DFT results

With r2SCAN+rVV10 with HSE06 band edges, we obtain for interstitial Bi in Bi4In2S9 (space group P-3c1) (in the growth that favours it most) (remark: further charges may be stable) a ΔEf(q = +3) with the Fermi energy at the VBM of -2.09 eV and a ΔEf(q = +1) with the Fermi energy at the VBM of 0.01 eV. With DFT-r2SCAN, we obtain for the (010) BiMgO3 surface (space group P21/c) (O-terminated, with 2 O beneath, from the bulk band edges) a CBM depth below vacuum of 4.21 eV. With r2SCAN with HSE06 band edges, we obtain for a vacancy on the Ga sublattice in BaGa(BO3)F2 (space group P63/m) an E(0/1-) - E_VBM of 2.10 eV, an E_CBM - E(0/1-) of 5.11 eV, an E(1-/2-) - E_VBM of 2.52 eV, an E_CBM - E(1-/2-) of 4.69 eV, an E(2-/3-) - E_VBM of 3.25 eV and an E_CBM - E(2-/3-) of 3.97 eV. With r2SCAN with HSE06 band edges, we obtain for Li replacing Mg in tilasite (CaMg(AsO4)F) an E(0/1-) - E_VBM of 1.83 eV and an E_CBM - E(0/1-) of 4.48 eV.